Compound & Symmetry & Case & Functional & Remark & Result \\
\hline
rhombohedral Ge$_2$Te$_3$ & R$\bar{3}$, rhombohedral & - & HSE & - & calculated band gap 1.87 eV \\
hexagonal Cu$_3$In & P6$_3$/mmc, hexagonal & - & r²SCAN & - & density 9.18 g/cm³; energy above competing phases 20 meV/atom; cohesive energy 3.53 eV/atom; states at Fermi level 0.32 per eV per atom \\
CuVF6 & P-1 & - & r²SCAN & without scattering by spins & lattice thermal conductivity along a at 300 K by the Boltzmann equation in r2SCAN 4.13 W/(m K); lattice thermal conductivity along b at 300 K by the Boltzmann equation in r2SCAN 3.17 W/(m K); lattice thermal conductivity along c at 300 K by the Boltzmann equation in r2SCAN 6.10 W/(m K); mean lattice thermal conductivity with one isotope of each element at 300 K by the Boltzmann equation in r2SCAN 4.10 W/(m K); lattice thermal conductivity in its best direction at 300 K by the Boltzmann equation in r2SCAN 6.11 W/(m K) \\
AgZnInTe3 & Cc & (13-3) surface & r2SCAN+rVV10 & - & surface energy 0.40 J/m² \\
orthorhombic N$_2$O$_3$Zr$_3$ (010) & Cmcm, orthorhombic & - & r²SCAN & - & surface energy 1.19 J/m² \\
L12 Pd$_3$Y & Pm$\bar{3}$m, cubic & - & r²SCAN & - & bulk modulus 138 GPa \\
orthorhombic O$_{20}$Pb$_7$Ti$_3$ & Cmmm, orthorhombic & - & r²SCAN & - & density 8.20 g/cm³; energy above competing phases 43 meV/atom; cohesive energy 4.62 eV/atom \\
orthorhombic LiMnNiO$_4$ & Imma, orthorhombic & temperature: 300 & HSE & without scattering by spins & lattice thermal conductivity in its best direction at 300 K by the Boltzmann equation in HSE06 25.84 W/(m K); mean lattice thermal conductivity with one isotope of each element at 300 K by the Boltzmann equation in HSE06 23.70 W/(m K); lattice thermal conductivity along a at 300 K by the Boltzmann equation in HSE06 24.55 W/(m K); lattice thermal conductivity along b at 300 K by the Boltzmann equation in HSE06 25.84 W/(m K); lattice thermal conductivity along c at 300 K by the Boltzmann equation in HSE06 19.14 W/(m K) \\
tetragonal SSb$_4$Y$_5$ & I4/m, tetragonal & - & r²SCAN & - & volume 28.2 Å³ per atom \\
monoclinic Cd$_2$HgTe$_3$ & Cc, monoclinic & - & derived from AMSET without the carriers' screening of phonons (r2SCAN's bands fitted to HSE06's, with spin-orbit coupling), and from the phonons' Boltzmann equation (r2SCAN+rVV10) & - & peak figure of merit with holes at 300 K for the calculated lattice 0.202 \\
tetragonal Co$_2$Si$_2$Y & I4/mmm, tetragonal & - & r²SCAN & - & energy of formation -0.76 eV per atom \\
B2 CoTi (110) & - & - & r²SCAN & - & work function 4.18 eV \\
Sc2SnSb & R-3m & - & r2SCAN, from the optical spectrum & - & plasma energy of the free electrons 3.92 eV \\
Cd3Ti2O7 & Cmc21 & - & the Bethe-Salpeter equation (on r2SCAN's bands) & - & binding energy of the lowest singlet exciton by the Bethe-Salpeter equation 0.287 eV; height of the lowest singlet exciton above the lowest triplet 37.8 meV; separation of the lowest singlet from the first that isn't dark 15 meV \\
rhombohedral magnesium orthovanadate (Mg$_3$V$_2$O$_8$) & R$\bar{3}$m, rhombohedral & - & HSE & - & lattice thermal conductivity along a at 300 K by the Boltzmann equation in HSE06 6.51 W/(m K); lattice thermal conductivity along b at 300 K by the Boltzmann equation in HSE06 6.51 W/(m K); lattice thermal conductivity along c at 300 K by the Boltzmann equation in HSE06 8.38 W/(m K); free path beyond which half of the heat is carried at 300 K by the Boltzmann equation in HSE06 25.2 nm; mean lattice thermal conductivity with one isotope of each element at 300 K by the Boltzmann equation in HSE06 7.18 W/(m K); share of the heat-carrying phonons' scattering that is by four-phonon collisions at 300 K by the Boltzmann equation in HSE06 5.7 % \\
rhombohedral N$_2$SrZr & R$\bar{3}$m, rhombohedral & temperature: 300, mass of: Sr, mass: 40.1 & Boltzmann equation in the hybrid HSE06, with Sr's mass set to 40.1 & - & share of the lattice thermal conductivity that is tunnelling between modes at 300 K by the Boltzmann equation in HSE06, with one element's mass changed 7.59 %; share of the heat-carrying phonons' scattering that is by four-phonon collisions at 300 K by the Boltzmann equation in HSE06, with one element's mass changed 20.0 %; free path beyond which half of the heat is carried at 300 K by the Boltzmann equation in HSE06, with one element's mass changed 4.7 nm; lattice thermal conductivity along a at 300 K by the Boltzmann equation in HSE06, with one element's mass changed 5.87 W/(m K); lattice thermal conductivity along b at 300 K by the Boltzmann equation in HSE06, with one element's mass changed 5.87 W/(m K); lattice thermal conductivity along c at 300 K by the Boltzmann equation in HSE06, with one element's mass changed 3.63 W/(m K) \\
Au5Cd8 & I-43m & - & r²SCAN & - & bulk modulus 95 GPa \\
Sc2UO6 & P-31m & - & r²SCAN & - & volume 12.5 Å³ per atom \\
PrAlGeH & P4/nmm & - & r2SCAN, with independent particles & - & film's extinction coefficient k at 193 nm 2.21; film's refractive index n at 193 nm 0.81 \\
monoclinic BiInSe$_3$ & P2$_1$/m, monoclinic & - & phonons at Γ and the response to a field (r2SCAN+rVV10) & - & static permittivity, as AMSET was given it 40.1; polar phonon's effective energy 20 meV \\
NaV3O7 & Pmmn & gap: HSE06, wavelength: 193, period: 100, width: 30, height: 150 & an index that was given by hand & with an index that was given by hand & wire-grid extinction ratio at 193 nm 25.8 dB; wire-grid transmittance at 193 nm 31 %; film's refractive index n at 193 nm 1.95; film's extinction coefficient k at 193 nm 1.00 \\
trigonal CaO$_6$PtTe & P312, trigonal & - & r²SCAN & - & energy of formation -1.57 eV per atom \\
triclinic scandium pyrogermanate (Sc$_2$Ge$_2$O$_7$) & P$\bar{1}$, triclinic & (001)-oriented surface & r²SCAN & - & ionization potential 7.58 eV \\
orthorhombic GePdPrSi & Cmcm, orthorhombic & - & r²SCAN & - & volume 20.0 Å³ per atom \\